Calculated properties

amorphous InGaZnO_x (In/Ga/Zn molar ratio 3/2/1), O atom (neighbours Ga at 1.81 Å (which has 4 O), In at 2.14 Å (6 O), In at 2.21 Å (5 O); 3.12 Å from the defect) at an O vacancy (charge 0; the missing O was bonded to 1 In, 1 Ga and 2 Zn; nearest metals Ga at 1.7 Å, Zn at 2.0 Å, In at 2.4 Å, Zn at 2.5 Å and Ga at 3.2 Å) / LAK ΔSCF on r2SCAN geometries (remark: not checked against measurements; a learned potential made the glass) / O 1s core-level binding energy shift relative to the O average in the defect-free film: -0.18 eV
α-cristobalite SiO2(101) with 4.9 single silanols per nm², O atom (in CH3AlClO3; bonded to 2 O) of the adsorbed product of the step O-AlMeCl* + O3 → O-AlCl(CH2-OOOH)* (earlier: AlMe2Cl monomer binds at O-H and loses Me as CH4), coverage 0.61 per nm² / HSE06 ΔSCF on r2SCAN+rVV10 geometries (remark: not checked against measurements; the product may have lower forms; less sure, as electrons probably drifted into a level that the hole pulls down) / core-level O 1s binding-energy shift relative to O bonded to 2 O in gaseous O₃: -6.24 eV
all-amorphous HfO₂-on-SiO₂ stack, O atom (bonded to 1 H at 0.98 Å, 1 Si at 1.66 Å and 1 Hf at 2.35 Å; bonded to the added H; 0.7 Å into the amorphous SiO2 from the interface) at interstitial H (charge +1; 0.9 Å into the amorphous SiO2 from the interface) in a stack / PBEsol ΔSCF on HSE06 geometries (remark: atoms' shifts narrowly missed their lab check; one small model of the interface; includes this model's interface dipole) / core-level shift (CLS) of O 1s from its mean binding energy inside the pristine (defect-free) amorphous HfO₂: 2.86 eV / O 1s ΔBE (initial-state part, ref. mean BE inside a-HfO₂ without the defect): 1.48 eV / screening contribution to the O 1s binding-energy shift with respect to the average inside the a-HfO₂ without the defect: 1.38 eV
In-Zn-O in the amorphous phase (In:Zn at. ratio 2:1), O atom (neighbours Zn at 2.10 Å (which has 4 O), In at 2.11 Å (4 O), In at 2.11 Å (6 O), In at 2.32 Å (6 O); 2.59 Å from the defect) at interstitial H (charge -1; as H on metal; nearest metals Zn at 1.9 Å, In at 2.0 Å, Zn at 2.1 Å, Zn at 2.8 Å and In at 3.3 Å) / HSE06 ΔSCF on r2SCAN geometries (remark: not checked against measurements; a learned potential made the glass; usually not the lowest form at this charge; without the cell's charged background, about 0.2 eV higher per unit of positive charge) / O 1s core-level binding energy shift relative to the O average in the defect-free film: -0.40 eV
am-InGaZnO₄, O atom (neighbours Ga at 1.85 Å (which has 4 O), Zn at 2.01 Å (2 O), In at 2.11 Å (5 O); 3.26 Å from the defect) at an O vacancy with one H 2.2 Å away (charge -1; as H on metal; the missing O was bonded to 1 Ga and 2 Zn; the metals nearest to the vacant site are Zn at 1.6 Å, Ga at 1.7 Å, Zn at 1.7 Å, Zn at 2.7 Å and Zn at 3.3 Å) / r2SCAN ΔSCF (remark: not checked against measurements; a learned potential made the glass; it may ionize in a larger cell; metals trap two of the electrons, and in HSE06 such forms are almost never as stable as charge +1; without the cell's charged background, about 0.2 eV higher per unit of positive charge) / O 1s core-level binding energy shift relative to the O average in the defect-free film: -0.10 eV
In-Ga-O in the amorphous phase (In:Ga at. ratio 3:1), O atom (neighbours Ga at 1.87 Å (which has 4 O), Ga at 2.12 Å (5 O), In at 2.16 Å (4 O), In at 2.38 Å (5 O); 2.46 Å from the defect) at interstitial H (charge -1; as H on metal; nearest metals In at 1.9 Å, In at 2.0 Å, Ga at 2.7 Å, In at 3.2 Å and In at 3.2 Å) / HSE06 ΔSCF on r2SCAN geometries (remark: not checked against measurements; a learned potential made the glass; usually not the lowest form at this charge; includes a lasting rearrangement of the glass; without the cell's charged background, about 0.2 eV higher per unit of positive charge) / O 1s core-level binding energy shift relative to the O average in the defect-free film: 0.21 eV
all-amorphous HfO₂-on-In₃GaZn₂O₈ stack, O atom (bonded to 1 H at 0.96 Å, 1 Zn at 2.07 Å and 2 Hf at 2.28 to 2.53 Å; bonded to the added H; 0.3 Å into the amorphous In3GaZn2O8 from the interface) at N on O's site with added H (charge +6; 1.2 Å into the amorphous In3GaZn2O8 from the interface) in a stack / HSE06 ΔSCF (remark: atoms' shifts narrowly missed their lab check; one small model of the interface; includes a wider rearrangement of the stack; atoms move off their sites) / core-level shift (CLS) of O 1s from its mean binding energy inside the pristine (defect-free) amorphous In₃GaZn₂O₈: 2.47 eV
(0001) face of hexagonal-phase La₂O₃ after hydroxylation, with OH at an areal density of 10.0 nm⁻², O atom (bonded to H and C; donating an H bond to O) of intact adsorbed acetic acid, coverage 0.83 per nm² / PBEsol ΔSCF on r2SCAN+rVV10 geometries (remark: not checked against measurements; one of several forms of this termination; the surface is metastable, as it has a lower form; at best metastable, as a reacted form is lower; a bond of the surface opens; a little less sure, as it converged slowly) / binding-energy shift ΔEb of the O 1s photoemission peak, taking O attached to both H and C in gas-phase AcOH as zero: -4.51 eV
HfO₂-covered Si(001), O atom (bonded to 1 B at 1.33 Å and 1 Si at 1.66 Å with an angle of 145°; bonded to the added B; 0.3 Å into the Si from the interface) at a Si dangling bond (backed by two Si and one O) with B in place of the Si (charge 0; 1.1 Å into the Si from the interface) in a stack / r2SCAN ΔSCF on HSE06 geometries (remark: atoms' shifts narrowly missed their lab check; one small model of the interface) / ΔEB(O 1s) relative to the same atom in the defect-free system: 0.46 eV
hydroxylated α-Al₂O₃(0001) termination with 15.3 μ-OH/nm², O atom (in AlHO; bonded to H and Al) of the adsorbed product of the step (O)2AlCl* + H2O → (O)2Al(OH)* + HCl (earlier: AlCl3 monomer binds at O-H and loses Cl as HCl, then the grafted group loses Cl as HCl to another O-H), coverage 0.73 per nm² / PBEsol ΔSCF on r2SCAN+rVV10 geometries (remark: not checked against measurements; the product may have lower forms) / oxygen 1s core-electron binding energy shift (ΔCEBE) from O bonded to 2 H in gaseous H₂O: -4.40 eV
bixbyite In₂O₃, oxygen–molybdenum complex (Oᵢ–Mo_In), charge +1, on the In site with 6 O at 2.13 to 2.23 Å, atom: O with 1 Mo at 1.92 Å and 3 In at 2.27 to 2.38 Å, 1.9 Å from the defect / PBEsol ΔSCF on r2SCAN geometries (remark: such values missed their lab check) / binding-energy shift of the O 1s photoemission peak from its position in the defect-free material: 0.80 eV
amorphous In-Ga-Zn oxide (In:Ga:Zn = 5:1:6), O atom (neighbours Ga at 1.85 Å (which has 4 O), Zn at 1.97 Å (4 O), Zn at 2.10 Å (4 O), In at 2.24 Å (6 O); 3.59 Å from the defect) at an O vacancy (charge 0; the missing O was bonded to 2 In and 2 Zn; nearest metals In at 1.8 Å, In at 1.9 Å, Zn at 2.0 Å, Zn at 2.6 Å and Ga at 3.7 Å) / HSE06 ΔSCF on r2SCAN geometries (remark: not checked against measurements; a learned potential made the glass) / O 1s core-level binding energy shift relative to the O average in the defect-free film: 0.73 eV
hydroxylated anatase TiO2(001), with 4.7 terminal OH per nm², O atom (in C8H19O3Ti; bonded to C and Ti; one of 2 alike) of the adsorbed product of the step O-Ti(OtBu)3* + H2O → O-Ti(OH)(OtBu)2* + tBuOH (earlier: Ti(OtBu)4 binds at O-H and loses OtBu as tBuOH), coverage 0.78 per nm² / r2SCAN ΔSCF on r2SCAN+rVV10 geometries (remark: not checked against measurements; the real surface's full reconstruction is left out; the product may have lower forms) / core-level O 1s binding-energy shift (relative to O bonded to C and Ti in gaseous Ti(OtBu)4): 0.39 eV / initial-state part of the O 1s shift (relative to O bonded to C and Ti in gaseous Ti(OtBu)4): 1.50 eV / final-state (screening) part of the O 1s shift (relative to O bonded to C and Ti in gaseous Ti(OtBu)4): -1.11 eV
all-amorphous Al₂O₃-on-InGaZn₄O₇ stack, O atom (bonded to 2 Al at 1.79 to 1.80 Å and 1 Zn at 1.92 Å; bonded to the added Zn; 2.4 Å into the amorphous Al2O3 from the interface) at Zn on Al's site (charge -1; 2.1 Å into the amorphous Al2O3 from the interface) in a stack / HSE06 ΔSCF (remark: atoms' shifts narrowly missed their lab check; one small model of the interface) / ΔEB(O 1s) relative to the same atom in the defect-free system: -1.02 eV
SiO₂/Si₀.₇₅Ge₀.₂₅(110) strained to Si, O atom (bonded to 2 Si at 1.62 to 1.64 Å with an angle of 127°; 2.3 Å from the defect's centre; 2.3 Å into the amorphous SiO2 from the interface) at an O vacancy (charge 0; 0.6 Å into the amorphous SiO2 from the interface) in a stack / HSE06 ΔSCF (remark: atoms' shifts narrowly missed their lab check; one small model of the interface) / ΔEB(O 1s) relative to the same atom in the defect-free system: -0.19 eV
amorphous InGaZnO_x (In/Ga/Zn molar ratio 1/2/1), O atom (neighbours Ga at 1.75 Å (which has 3 O), Zn at 1.98 Å (4 O), In at 2.25 Å (6 O); 3.41 Å from the defect) at an O vacancy (charge +2; the missing O was bonded to 2 In and 1 Ga; nearest metals Ga at 2.4 Å, In at 2.4 Å, In at 2.4 Å, Zn at 3.0 Å and In at 3.6 Å) / r2SCAN ΔSCF (remark: not checked against measurements; a learned potential made the glass; without the cell's charged background, about 0.2 eV higher per unit of positive charge) / O 1s core-level binding energy shift relative to the O average in the defect-free film: 0.47 eV
amorphous InGaZnO_x (In/Ga/Zn molar ratio 1/4/1), O atom (neighbours Ga at 1.91 Å (which has 5 O), In at 2.06 Å (5 O), In at 2.15 Å (5 O); 3.54 Å from the defect) at an O vacancy (charge 0; the missing O was bonded to 1 In, 2 Ga and 1 Zn; nearest metals Ga at 1.5 Å, Zn at 1.8 Å, In at 2.3 Å, Ga at 2.8 Å and Zn at 3.1 Å) / HSE06 ΔSCF on r2SCAN geometries (remark: not checked against measurements; a learned potential made the glass) / O 1s core-level binding energy shift relative to the O average in the defect-free film: -1.23 eV
amorphous Al2O3 on β-Ga2O3(-201), O atom (bonded to 1 H at 0.96 Å and 3 Ga at 2.02 to 2.10 Å; bonded to the added H; 1.4 Å into the β-Ga2O3 from the interface) at an O vacancy with added 2 H (charge +2; 0.6 Å into the amorphous Al2O3 from the interface) in a stack / HSE06 ΔSCF (remark: atoms' shifts narrowly missed their lab check; one small model of the interface; the glass has partly ordered; atoms move off their sites) / ΔEB(O 1s) relative to the same atom in the defect-free system: 1.92 eV
monoclinic HfO2 [P21/c], Sn on Hf's site next to W on Hf's site, charge +2, atom: O with 1 W at 2.04 Å, 1 Sn at 2.09 Å and 1 Hf at 2.14 Å, 2.0 Å from the defect / r2SCAN ΔSCF (remark: such values missed their lab check) / oxygen 1s core-electron binding energy minus its value at the same site in the defect-free lattice: 0.94 eV / ΔEB(O 1s) relative to the perfect-crystal O site average: 0.70 eV / O 1s initial-state CLS vs. the equivalent site in defect-free bulk: 1.24 eV / ΔEB(O 1s) due to final-state effects (vs. the same site in the pristine host): -0.30 eV
quartz-type GeO₂, silicon–hafnium complex (Si_Ge–Hf_Ge), charge 0, atom: O with 1 Si at 1.61 Å and 1 Hf at 1.94 Å, 1.6 Å from the defect / PBEsol ΔSCF on r2SCAN geometries (remark: such values missed their lab check) / binding-energy shift of the O 1s photoemission peak from its position in the defect-free material: -0.61 eV
zircon (ZrSiO₄), hydrogen–vacancy complex (Hᵢ–Va_O), charge -1, atom: O with 1 Si at 1.62 Å and 2 Zr at 2.25 to 2.34 Å, 4.1 Å from the defect / r2SCAN ΔSCF (remark: such values missed their lab check) / binding-energy shift of the O 1s photoemission peak from its position in the defect-free material: -0.73 eV / initial-state contribution to the O 1s core-level shift relative to the perfect crystal: -0.67 eV / ΔEB(O 1s) due to final-state effects (vs. the pristine host): -0.06 eV
amorphous InGaZnO_x (In/Ga/Zn molar ratio 1/3/6), O atom (neighbours Zn at 1.90 Å (which has 4 O), Zn at 1.92 Å (4 O), Zn at 1.96 Å (4 O), Zn at 2.34 Å (4 O); 2.35 Å from the defect) at an O vacancy (charge 0; the missing O was bonded to 1 Ga and 3 Zn; nearest metals Zn at 1.5 Å, Ga at 1.6 Å, Zn at 2.0 Å, Zn at 2.7 Å and Zn at 3.5 Å) / r2SCAN ΔSCF (remark: not checked against measurements; a learned potential made the glass) / O 1s core-level binding energy shift relative to the O average in the defect-free film: -0.10 eV
hydroxylated wurtzite ZnO(0001), with 5.6 bridging OH per nm², O atom (bonded to H and C, and to Zn of the surface; donating an H bond to O) of intact adsorbed iPrOH, coverage 0.92 per nm² / HSE06 ΔSCF on r2SCAN+rVV10 geometries (remark: not checked against measurements; the slab has an unscreened polarization field; at best metastable, as a reacted form is lower; a bond of the surface opens) / O 1s BE shift vs. O bound to H and C in IPA vapor: -3.21 eV
alpha-SnO [P4/nmm], Na on Sn's site next to a vacancy of O, charge +1, atom: O with 3 Sn at 2.13 to 2.18 Å and 1 Na at 2.27 Å, 2.3 Å from the defect / PBEsol ΔSCF on r2SCAN geometries (remark: such values missed their lab check) / binding-energy shift of the O 1s photoemission peak from its position in the defect-free material: -0.05 eV
clean W(110) surface, O atom (bonded to C and Al, and to W of the surface) of intact adsorbed AlMe2(OiPr), coverage 0.88 per nm² / RPBE ΔSCF on r2SCAN+rVV10 geometries (remark: not checked against measurements; at best metastable, as a reacted form is lower) / core-level O 1s binding-energy shift (relative to O bonded to C and Al in gaseous AlMe2(OiPr), after adding the adsorbate-free surface's work function): -0.34 eV
amorphous InGaZnO_x (In/Ga/Zn molar ratio 2/1/3), random atom, defect-free / r2SCAN ΔSCF (remark: not checked against measurements; a learned potential made the glass) / mean O 1s core-level binding-energy shift over 56 sites (relative to the O mean in the defect-free film): 0.02 eV / Eb(O 1s, lowest of 56 sites) − Eb(O 1s, defect-free film mean): -1.12 eV / Eb(O 1s, highest of 56 sites) − Eb(O 1s, defect-free film mean): 0.82 eV / O 1s XPS BE shift variability between sites (1 SD, n = 56): 0.40 eV / site-averaged oxygen 1s core-electron binding energy shift (ΔCEBE) for the 3 sites bonded to 1 gallium and 2 zinc atoms, relative to the oxygen mean in the defect-free film: -0.06 eV / site-averaged oxygen 1s core-electron binding energy shift (ΔCEBE) for the 3 sites bonded to 1 gallium and 3 zinc atoms, relative to the oxygen mean in the defect-free film: 0.38 eV
adsorbate-free Ge(100) with buckled Ge-Ge dimers in a p(2×2) arrangement, O atom (in MoO2; bonded to Mo) of the adsorbed product of the step MoO2Cl* → MoO2* + Cl* (earlier: MoO2Cl2 dissociates at its bond to Cl), coverage 0.78 per nm² / r2SCAN ΔSCF on r2SCAN+rVV10 geometries (remark: not checked against measurements; the product may have lower forms; less sure, as electrons probably drifted into a level that the hole pulls down) / O 1s binding energy shift relative to O bonded to Mo in gas-phase MoO₂Cl₂: -3.55 eV / screening contribution to the O 1s binding energy shift with respect to O bound to Mo in gaseous MoO₂Cl₂: -2.44 eV
(NH₂ + H)/GaN(10-10) (one Ga-NH₂ bond per top Ga, one N-H bond per top N), O atom (in O2; bonded to O) of reacted O3 (split into H2NO (with NH2 from the slab, with no bond to the surface) and O2 (on Ga)), coverage 1.01 per nm² / r2SCAN ΔSCF on r2SCAN+rVV10 geometries (remark: not checked against measurements; other products may be lower; less sure, as electrons probably drifted into a level that the hole pulls down) / core-level O 1s binding-energy shift relative to O bonded to 2 O in gaseous O₃: -10.96 eV / final-state shift ΔEf of the O 1s level relative to O bonded to 2 O in gaseous O₃: -3.75 eV
amorphous InGaZnO_x (In/Ga/Zn molar ratio 1/1/2), O atom (of a hydroxyl; neighbours Zn at 1.90 Å (which has 4 O), Zn at 2.03 Å (4 O), Zn at 2.19 Å (4 O); H at 1.001 Å; 1.0 Å from the defect) at interstitial H (charge -1; as a hydroxyl; nearest metals Zn at 2.4 Å, Zn at 2.5 Å, Zn at 2.6 Å, Zn at 2.7 Å and In at 2.8 Å) / HSE06 ΔSCF on r2SCAN geometries (remark: a learned potential made the glass; it may ionize in a larger cell; metals trap two of the electrons, and in HSE06 such forms are almost never as stable as charge +1; without the cell's charged background, about 0.2 eV higher per unit of positive charge) / O 1s core-level binding energy shift relative to the O average in the defect-free film: 0.41 eV
amorphous In-Ga oxide (In:Ga = 2:1), O atom (neighbours Ga at 1.90 Å (which has 5 O), In at 2.10 Å (4 O), In at 2.25 Å (6 O); 2.46 Å from the defect) at an O vacancy with one H 4.1 Å away (charge -1; as H on metal; the missing O was bonded to 1 In and 2 Ga; the metals nearest to the vacant site are In at 1.6 Å, In at 1.6 Å, In at 2.9 Å, In at 3.2 Å and Ga at 3.5 Å) / HSE06 ΔSCF on r2SCAN geometries (remark: not checked against measurements; a learned potential made the glass; metals trap two of the electrons, and in HSE06 such forms are almost never as stable as charge +1; without the cell's charged background, about 0.2 eV higher per unit of positive charge) / O 1s core-level binding energy shift relative to the O average in the defect-free film: -1.15 eV
h-BN [P6₃/mmc, hexagonal], oxygen–aluminum complex (O_N–Al_B), at the measured lattice, charge -1, atom: O with 2 B at 1.43 Å and 1 Al at 1.91 Å, part of the defect / HSE06 ΔSCF on r2SCAN geometries (remark: such values missed their lab check) / ΔEB(O 1s) relative to O_N (q = +1): -3.70 eV
clean Pt(111) surface, O atom (in C12H9Co2O6; bonded to C; O-C 1.14 Å; one of 2 alike) of reacted dicobalt hexacarbonyl tert-butylacetylene (split into C12H9Co2O6 (on Pt) and H (on Pt)), coverage 0.94 per nm² / r2SCAN ΔSCF on r2SCAN+rVV10 geometries (remark: not checked against measurements; other products may be lower; a charge-transfer final state, so the main line may lie higher) / ΔEB(O 1s) + Φ(adsorbate-free surface), relative to gaseous Co2(CO)6(HC≡CtBu), O bonded to C: -1.22 eV / final-state (screening) part of the O 1s shift (relative to O bonded to C in gaseous CCTBA, after adding the adsorbate-free surface's work function): -1.94 eV